Calculated properties

compound & symmetry & theory & permittivity at 633 nm (ε1) & permittivity at 633 nm (ε2) \\
\hline
tetragonal CuRhYGe2 & I-4m2 & r2SCAN meta-GGA & -0.19 & 9.4 \\